Compound; Case; Method; Remark; Segregation energy, E(La at site) − E(La at slab centre) [eV per La]
a free-standing (100) film of 6 cation layers cut from polar orthorhombic (Pca21) HfO2; polar axis c, 1×2 cell, bare, doped with 1 La for Hf and 1 interstitial H per 51 Å² cell, dopants in the outermost cation layer; LDA on r²SCAN+rVV10 geometries; "the same calculation in r2SCAN+rVV10 missed its lab check; the doped film is only metastable; the doped film is only metastable with the dopants in the middle"; -2.673
freestanding Hf₀.₅Zr₀.₅O₂ membrane with (-111) faces and 6 cation layers, derived from the monoclinic P21/c polymorph; Hf and Zr in alternate planes, bare, doped with 1 La for Hf and 1 interstitial H per 44 Å² cell, dopants in the outermost cation layer; one-shot HSE06 on r²SCAN+rVV10 orbitals and geometries; the same calculation in r2SCAN+rVV10 missed its lab check; -2.749